Fe3Pt in P2/m was studied in BEEF-vdW, where its formation energy per atom equals -0.07 eV per atom.
C7H3F2N in P2_1/m, #11 (at p = 4 GPa) was studied in rVV10 (remark: doubtful), where its harmonic mean of the directional hole effective masses equals 2.254 m0.
Nb2Co3 in I4/mmm, #139 was studied in r2SCAN meta-GGA, where its computed band gap E_g equals 0.00 eV.
BaGe2As2 in P42mc (+1.5% shear strain between [001] and [100]) was studied in DFT (PBEsol), where its ΔE vs. the undeformed cell equals 0.569 meV per atom and its τ_shear equals 0.465 GPa.
Nb2Ru3Sn2 in R3m, #160 was studied in PBEsol+DMFT, where its max. long-lived d moment (PM state) equals 0.058 μB and its maximum equal-time d-shell moment equals 1.702 μB.
Within r2SCAN meta-GGA, Mn4CoPtNi4 in P4/m, #83 ((001) biaxial strain, ε_∥ = +3%, ε_⊥ = 0) (remark: not the ground state) is found to have a computed band gap E_g of 0.00 eV.
Within HSE06 hybrid DFT, MnCoPd2Pt8 in I4mm, #107 (remark: doubtful: it includes the strain energy of another functional's geometry) is found to have a formation energy per atom of -0.26 eV per atom.
double perovskite Cs2NaYbCl6 was studied in r2SCAN meta-GGA (remark: 4f levels left out), where its computed smallest valence-to-conduction band gap at the same k-point equals 5.989 eV.